Computed values

When Au on Si's site in 4H-SiC (P63mc) (4H polytype, charge -2, spin 1/2, on the hexagonal site of Si, about Cs symmetry, nucleus: Au with 4 C at 2.14 to 2.17 Å, part of the defect and with the most spin) is calculated with hybrid DFT (HSE06) (remark: transition-metal guests' couplings missed their lab check; the orbital term is left out, and may be large), the ¹⁹⁷Au Fermi contact term a_iso is -65.1 MHz and the b(¹⁹⁷Au) (A∥ = A_iso + 2b) is 20.7 MHz.

We ran HISS on V_Si plus added H close to the interface between Si3N4 and Si(001) (z = 1.2 Å into Si, with z = 0 at interface 1) (remark: one site in one model; includes a wider rearrangement of the stack; the carrier is trapped on other atoms nearby; not checked against measurements) and found that its ΔE_rxn for passivation (ref. molecular H2, EF at Si midgap, neg. = exothermic) is -1.88 eV.

We ran B3LYP-D4/C-PCM on the aqueous-phase TS1 for cleavage of the Sc-O bond of the Sc2O3 cluster model Sc(OH)2(H2O)-OSc(OH)2(H2O) by H2O2, with the O-O bond of H2O2 conserved (3 further explicit waters, etchant at 1 mol/L, a path on which the metal first binds the new group; at this point: Sc-O forms) and found that its Sc(central)–O(leaving) bond length is 2.115 Å, its magnitude of the imaginary vibrational frequency is 93 cm-1, its d(Sc–O) of the forming bond is 2.766 Å and its angle of the bond being formed to the leaving-group bond is 74 degrees.

When interstitial iridium (Ir_i) diffusion in Hf (P63/mmc, No. 194) is calculated with optB86b-vdW on r2SCAN geometries (remark: the same calculation in r2SCAN missed its lab check; a lower path may be missing), the highest saddle-point energy relative to the substitutional solute is 2.04 eV.

When the reaction La* + 3 F* + 3 CF3COOH(g) → La vacancy + La(CF3COO)3(g) + 3 HF(g) at a top La atom (originally bonded to 9 F) on (0001) LaF3 surface (1.33 nm² supercell) is calculated with HSE06-D3(BJ)//r2SCAN+rVV10 (remark: r2SCAN+rVV10 missed its lab check on which materials etch), the overall reaction energy per atom removed is 5.43 eV.

We ran B3LYP-D4/C-PCM on the first transition state in the aqueous cleavage of the Si-H bond of Si(OH)-H on an edge of a ten-atom cage cut from silicon and capped with H, as on a (100) face (a cluster model of silicon) by NH2O⁻ (3 further explicit waters, etchant at 1 mol/L, associative path; at this point: Si-O forms and H transfer) and found that its Si(central)–H(leaving) bond length is 1.489 Å, its magnitude of the imaginary vibrational frequency is 129 cm-1, its d(Si–O) of the forming bond is 2.478 Å and its angle of the bond being formed to the leaving-group bond is 81 degrees.

We ran rev-vdW-DF2 on r2SCAN+rVV10 geometries on the reaction Si-Si + CH3OH → Si-OCH3 + H-Si of one molecule with one Si-Si bond in amorphous hydrogenated silicon with 10 at.% hydrogen content (simulated as H12Si108) (at one reaction site screened for a low transition-state energy, with a 2.47 Å bond, first shell of attacked Si: 4 Si, of leaving Si: 4 Si at 102°, 104° and 135° from that bond) (remark: not checked against measurements; a learned potential made the glass; other bonds change too; some cells of the glass have a lower form) and found that its insertion energy of the intact molecule from the gas phase to a site beside the bond in the empty glass is -0.42 eV.

We ran r2SCAN-D4//ωB97X-D3(BJ) on the gas-phase oxygen transfer Rh(hfac)(CO)2 + N2O → RhO(hfac)(CO)2 + N2 (hfac: hexafluoroacetylacetonate) (remark: the same calculation in ωB97M-V missed its lab check on transition metals' reaction enthalpies; a species has a lower, rearranged form) and found that its ΔH_rxn at 298 K is 107.3 kJ mol⁻¹.

When fcc Al Σ5 (210)[001] symmetric tilt grain boundary with O segregant (interstitial, 1.12 solute atoms/nm²) is calculated with PBEsol + Landauer transport (remark: the same calculation in r2SCAN missed its lab check on pure metals' clean boundaries; may not be converged), the change in specific resistance relative to the clean grain boundary is 0.056 fΩ m², the areal resistance is 0.442 fΩ m², the mean electron reflection probability is 39.8 % and the G/A (Landauer) is 0.8995 ×10¹⁵ S/m².

When interstitial argon (Ar_i) diffusion in Pt (Fm-3m, No. 225) (in its equilibrium configuration Ar kicks out a host Pt atom and occupies its site) is calculated with RPBE + harmonic transition-state theory on rescaled r2SCAN geometries and vibrations (remark: not checked against measurements; run without spin, though r2SCAN would give the crystal moments; the small cell strains the interstitial, raising its energy; the small cell strains the saddle, raising its energy; the barrier differs much at the rougher settings that chose the path; most of the impurity would be trapped at vacancies, so a measured diffusivity would be lower; reaching this path from the most stable site may cost more), the log10 of the diffusion coefficient in m²/s at 100 °C is -19.8, the log10 of the diffusion coefficient in m²/s at 400 °C is -14.3, the log10 of the diffusion coefficient in m²/s at 800 °C is -11.7, the activation energy for diffusion from the Arrhenius slope at 400 °C is 0.93 eV and the log₁₀ of the diffusivity prefactor in m²/s at 400 °C is -7.3.

We ran RPBE + defect scattering theory on one extra Ca atom in Al2Ca (Fd-3m, No. 227) (occupying an Al site after displacing its Al atom) (remark: not checked against measurements; less reliable, as a host atom has left its site) and found that its Δρ0/c in the dilute limit is 23.6 μΩ cm per at.%.

We ran ωB97X-D3(BJ) on the reactant-side complex (gas-phase oxidative addition, Ru(CO)4 + H2S → RuH(SH)(CO)4) (spin-zero state) and found that its S − ΣS(free reactants) at 298 K, 1 bar is -148.0 J/(mol K) and its overall charge on the first reactant's atoms by Hirshfeld (stockholder) partitioning is -0.16 e.

When an O atom (neighbours Ga at 1.81 Å (which has 4 O), Ga at 1.83 Å (4 O), Ga at 2.23 Å (5 O)) in amorphous Ga-Zn oxide (Ga:Zn = 5:1) (defect-free, quenched sample 6, 1 eV broadening, energy scale calibrated to ZnO's measured peak) is calculated with LAK with a full core hole on r2SCAN geometries (remark: such values missed their lab check; a learned potential made the glass), the O K-edge absorption onset at a cross section of 0.25 Mb is 532.15 eV, the spectral centroid Ec of the oxygen K-edge absorption in the range 528 to 548 eV is 538.53 eV, the location of the 1st of 3 maxima in the O K-edge absorption cross-section is 534.2 eV, the O K-edge absorption peak energy (2nd of 3 peaks) is 536.3 eV and the energy of the 3rd of 3 peaks in the O K-edge XAS spectrum is 541.1 eV.

When the reaction Ru(Me-amd)2(CO)2* + O* → Ru(CH3NC(CH3)NCH2)(Me-amd)(CO)2* + OH* on Ru(0001) (Me-amd: N,N'-dimethylacetamidinate) is calculated with harmonic transition-state theory on rev-vdW-DF2 (remark: this method missed its lab check on barriers; the barrier may be far too high, as the path may not begin at the reactant's lowest pose), the log10 of the forward rate constant in s⁻¹ at 200 °C, per site at unit coverages is 0.2, the log10 of the forward rate constant in s⁻¹ at 300 °C, per site at unit coverages is 2.4, the log10 of the forward rate constant in s⁻¹ at 400 °C, per site at unit coverages is 4.0 and the log10 kb (s⁻¹ per site, unit coverages) at 300 °C is 4.2.

We ran hybrid DFT (HSE06) on the Mo_i defect in alpha-Al2O3 (R-3c, No. 167) (total spin moment of 2 μB in the +2 charge state and 1 μB in the +1 charge state) (remark: such values missed their lab check) and found that its reorganization energy in charge state +2, from the optimized geometry of charge state +1 is 1.12 eV, its S (q = +2, from the q = +1 geometry) is 13, its 1D effective phonon energy ħΩ, charge +2, +2/+1 CCD is 80 meV, its reorganization energy in charge state +1, from the optimized geometry of charge state +2 is 1.11 eV, its S (q = +1, from the q = +2 geometry) is 13 and its 1D effective phonon energy ħΩ, charge +1, +2/+1 CCD is 80 meV.

When the Ga_Ge–V_O pair in rutile GeO2 (charge 0, spin 1/2, about Cs symmetry, nucleus: Ga with 5 O at 1.86 to 1.95 Å, part of the defect, 2.95 Å from the atom with the most spin) is calculated with r2SCAN on HSE06 geometries (remark: this charge is never the stable one; the isotropic part lacks core polarization; in a test radical the isotropic part was over 25% off the all-electron value), the ⁶⁹Ga isotropic hyperfine coupling is 169 MHz and the ⁶⁹Ga anisotropic hyperfine parameter b (A∥ = a + 2b) is 9.51 MHz.

We ran LAK on r2SCAN geometries on an In atom (neighbours O at 2.12, 2.18, 2.19, 2.24 and 2.37 Å; H at 1.79 Å; nearest metal In at 3.20 Å; 1.79 Å from the defect) at an O vacancy holding one H (charge -1; as H on metal; the missing O was bonded to 2 In and 1 Ga; nearest metals Ga at 1.6 Å, In at 1.9 Å, In at 2.4 Å, In at 3.1 Å and Ga at 3.1 Å) in In-Ga-O in the amorphous phase (In:Ga at. ratio 2:1) (remark: such values missed their lab check, which had only other elements; a learned potential made the glass; metals trap two of the electrons, and in HSE06 such forms are almost never as stable as charge +1) and found that its ¹¹⁵In C_Q is -244 MHz and its electric-field-gradient (EFG) asymmetry η is 0.41.

We ran LAK on r2SCAN geometries on an O atom (neighbours Ga at 1.85 Å (which has 5 O), Ga at 1.89 Å (4 O), Ga at 1.90 Å (5 O); 2.39 Å from the defect) at an O vacancy (charge +2; the missing O was bonded to 4 Ga; nearest metals Ga at 2.0 Å, Ga at 2.1 Å, Ga at 2.5 Å, Ga at 2.7 Å and Ga at 3.1 Å) in amorphous Ga2O3 (remark: such values missed their lab check; a learned potential made the glass) and found that its C_Q(¹⁷O) is 5.33 MHz and its electric-field-gradient (EFG) asymmetry η is 0.09.

When a C atom (in C9H21O3Ti; bonded to H, O and 2 C; one of 3 alike) of the adsorbed product of the step N-H* + Ti(OiPr)4 → N-Ti(OiPr)3* + iPrOH on TiN(111), with a full layer of NH in the places of the next N (coverage 1.08 per nm²) is calculated with r2SCAN+rVV10 (remark: an idealized termination; the product may have lower forms), the C–H bond length is 1.10 Å, the C–O bond length is 1.41 Å, the interatomic distance between bonded C atoms is 1.52 Å and the z coordinate relative to the highest non-hydrogen atom of the slab without adsorbate is 3.6 Å.

We ran r2SCAN+rVV10 on the etch step NF3(g) → 3 F (each on 1 Mo) + N (on 5 Mo) (NF3 breaking its N-F bond) on clean (001) facet of β-Mo2N (1.44 nm² supercell) (remark: not checked against measurements; its electronic state is in doubt; r2SCAN+rVV10's magnetism here may be an artefact; the surface is metastable, as it has a lower form) and found that its reaction energy relative to the separated reactants is -11.66 eV.

We ran DFT (r2SCAN) on an unsupported 3.89-nm-thick nanosheet with (010) faces, made of HfSi2 (Cmcm, No. 63) (26 atomic planes, both surfaces ending in Si 2.10 Å above the adjacent Hf plane as cut) (remark: not checked against measurements) and found that its energy per atom relative to the bulk crystal at 0 K (excess atoms referenced to diamond-structure Si) is 0.102 eV/atom and its excess energy per unit nominal surface area at 0 K with diamond-structure silicon as the reference for surplus atoms is 1.96 J/m².

When the C_Mg defect in ordered Mg0.25Zn0.75Se (P-43m, No. 215) (ordered alloy) is calculated with hybrid DFT (HSE06), the nearest-neighbor C-Se distance (charge state -2) is 1.79 Å and the C displacement from the ideal lattice site, charge state -2 is 2.97 Å.

We ran G0W0@ωB97X-D3(BJ)//ωB97X-D3(BJ) on gaseous La(allyl)3 (name: tris(allyl)lanthanum) (remark: not checked against measurements) and found that its binding energy of occupied level 7 counted down from the HOMO, degenerate levels counted once is 14.4 eV, its binding energy of occupied level 8 counted down from the HOMO, degenerate levels counted once is 15.8 eV, its binding energy of occupied level 9 counted down from the HOMO, degenerate levels counted once is 18.2 eV, its binding energy of occupied level 10 counted down from the HOMO, degenerate levels counted once is 21.1 eV, its binding energy of occupied level 11 counted down from the HOMO, degenerate levels counted once is 23.5 eV and its binding energy of occupied level 12 counted down from the HOMO, degenerate levels counted once is 24.2 eV.

When the splitting of the B–O bond of B(OH)2-OSi(OH)3 (a molecular model of borosilicate glass) on reaction with HF in water (1 further explicit water, [etchant] = 1 M, associative path, not the lowest found) is calculated with PBE0-D3(BJ)/SMD//B3LYP-D4 (remark: this method missed its lab check), the activation free energy at 25 °C (largest rise from the reactants or any earlier minimum) is 73.6 kJ mol⁻¹.